Computed values

* Sn₂Ge₂Te₇Se [#1]: WC (remark: doubtful: it includes the strain energy of another functional's geometry) ΔH_mix relative to SnGeSe₄ (P-42c) and SnGeTe₄ (P-42c) -9.123 meV/atom